DFT results

rhombohedral Y3ZrFe8 (R3m)
functional: r2SCAN meta-GGA
nearest neighbours (Fe–Fe): 2.55 Å
nearest neighbours (Zr–Fe): 2.98 Å
nearest neighbours (Y–Fe): 2.99 Å

orthorhombic ZrAu4 (Pnma)
functional: r2SCAN meta-GGA
states at Fermi level with spin-orbit coupling: 0.34 per eV per atom

Ti3MnC2As2 (P3m1)
functional: r2SCAN meta-GGA
mean Bader charge (Ti): 1.60 e
mean Bader charge (Mn): 0.97 e
mean Bader charge (C): -1.84 e
mean Bader charge (As): -1.03 e

trigonal KZnAsCl6 (P312)
functional: r2SCAN+rVV10 shifted to the HSE06 gap
onset of direct absorption at 1 per μm: 4.42 eV
calculated onset above band gap: 0.01 eV
onset of direct absorption at 10 per μm: 4.49 eV
direct absorption at 589 nm: 0.00 per μm
efficiency of an ideal solar cell 0.5 μm thick by direct absorption: 0.0 %